{"formula": "monoclinic Mn3TiP2", "sg": "C2/m", "xc": "r²SCAN", "calculated energy gap [eV]": 0.00}
{"formula": "tetragonal NbLaNaKO5", "sg": "P4/nmm", "xc": "HSE", "calculated energy gap [eV]": 5.07}
{"formula": "monoclinic SnMg3SrN4", "sg": "Cm", "xc": "r²SCAN", "calculated energy gap [eV]": 1.40}
{"formula": "orthorhombic RuZnSr2O5", "sg": "Cmc2_1", "xc": "HSE", "calculated energy gap [eV]": 2.52}